Simulation summary

| Formula | Space group | System | Functional | Remark | Result | measured |
|---|---|---|---|---|---|---|
| NaBiTi<sub>2</sub>O<sub>6</sub> | R3 | -2.4% biaxial strain in the (0001) plane | GGA-PBEsol | - | mean electron effective mass 1.30 electron masses | - |
| Cu<sub>2</sub>PbGeS<sub>2</sub>Se<sub>2</sub> | C2 | - | GGA-PBEsol | doubtful: it relaxed to a cell whose proportions differ from the given one's by over 8% | hole mass (harmonic mean over directions) 0.836 m_e | - |
| SrCo<sub>2</sub>NiF<sub>8</sub> | P2/m | - | MACE-MPA-0 (machine-learned potential) | not the ground state; doubtful | volume 13.9 Å³ per atom | - |
| perovskite KNiF<sub>3</sub> | - | +1.5% biaxial strain in the (001) plane, other dimensions held | r²SCAN | - | calculated band gap 3.15 eV | unstrained KNiF3 (cubic perovskite, Pm-3m): band gap 6.2 eV (approximate value) |
| CuHg<sub>2</sub>GaSe<sub>3</sub>S | Cc | - | r²SCAN | - | density 6.803 g/cm³; mean distance to the nearest neighbour 2.417 Å; lattice constant a 11.44 Å; lattice constant b 8.348 Å; lattice constant c 8.217 Å; β of the conventional cell 90.32 ° | - |
| Cu2MoCl6 | R-3 | +1.5% biaxial strain in the (0001) plane | DFT-LDA | - | net magnetic moment 0.22 μB per atom | - |
| MnCu2Ga | Fm-3m | started as I4/mmm | LDA+SOC | doubtful: it includes the strain energy of another functional's geometry | energy relative to the Fm-3m structure 0.90 meV/atom | - |
| GaNbF8 | Cmmm | - | GGA-PBEsol | - | volume 13.1 Å³ per atom | - |